First-principles data

Crystal & Symmetry & Functional & Result \\
\hline
Ga5P2As2Sb & I-4m2 & r²SCAN & hole mass (harmonic mean over directions) 0.153 m_e; shear modulus (Hill average) 47.24 GPa; Young's modulus (Hill average) 116.7 GPa; elastic constant C11 146.0 GPa; elastic constant C12 24.39 GPa \\
Ag2ZnSiS2Se2 & Fmm2 & PBEsol & hole mass (harmonic mean over directions) 0.631 m_e; shear modulus (Hill average) 20.17 GPa; Young's modulus (Hill average) 54.98 GPa; Poisson's ratio (Hill average) 0.363; longitudinal speed of sound in a polycrystal 4.302 km/s \\